DFT results

Compound	Space group	System	Method	Result
Nb<sub>3</sub>Sr<sub>4</sub>O<sub>10</sub>	I4/mmm	u: 2.1, j: 0.48, double counting: following, bands: pbesol, kelvin: 600	PBEsol+DMFT at 600 K with U = 2.1 eV and J = 0.48 eV, paramagnetic	paramagnetic DMFT band gap 0.0 eV; DMFT mass enhancement 1.18; Sommerfeld constant per formula unit calculated within DMFT 14.3 mJ/(mol K²); maximum single-axis long-lived local moment of the paramagnetic phase from DMFT 0.25 Bohr magnetons; max. local √⟨m_z²⟩ (DMFT) 1.50 Bohr magnetons
AlSiTe3	P-31m	-	r2SCAN+rVV10	E<sub>form</sub> -0.32 eV atom⁻¹
Y6MoO12	R-3	-	DFT-r2SCAN	density ρ 5.33 g/cm3; formation energy with respect to competing phases -1 meV per atom; cohesive energy per atom 6.95 eV atom⁻¹
Al2CS	I-42d	-	diffusion Monte Carlo on cohesion (with LDA's fixed nodes, against r2SCAN+rVV10)	DMC correction to E<sub>coh</sub> -0.15 eV atom⁻¹